PBEsol on r2SCAN+rVV10 geometries run on substrate-free HfO2 film with a thickness of 8 cation layers, cut parallel to the (011) plane of the polar Pca21 crystal, polar c axis, Cl⁻ adsorption on the positive face and H⁺ adsorption on the negative face, 1 of each per 37 Å² surface cell (remark: not checked against measurements; the bare film is only metastable) finished: energy change from the bare film (per pair of charges put on the faces, taking up HCl, negative if favorable) = -3.153 eV
r2SCAN+rVV10 run on amorphous SiO2 with 4.1 OH per nm², band of the antisymmetric C-H stretch of CH3 bonded to C (2 modes per cell) at the reacting site after the step O-H* + O-Si(nPr)Cl2* → (O)2Si(nPr)Cl* + HCl (earlier: Si(nPr)Cl3 binds at O-H and loses Cl as HCl), 1.5 nm² cell (remark: such values missed their lab check in r2SCAN+rVV10; one small patch, and a learned potential made the glass; the product may have lower forms) finished: harmonic wavenumber (intensity-weighted mean) = 3097 cm-1, anharmonic wavenumber (Morse estimate) = 2969 cm-1, harmonic wavenumber with D in place of H = 2294 cm-1